{"compound": "O vacancy with added H near the interface of nitrided SiO2 on the polar faces of 4H-SiC", "system": "0.6 Å into the amorphous SiO2 from interface 2, the C face, (000-1), of 4H-SiC against nitrided SiO2", "method": "HSE06 hybrid DFT", "remark": "one site in one model; its depth differs with its charge", "total spin moment in charge state -1 [Bohr magnetons]": 0.00, "nearest-neighbor distance of the H atom, to Si, charge state -1 [Å]": 1.474, "Q(H) from IAO analysis, charge state -1 [e]": -0.20}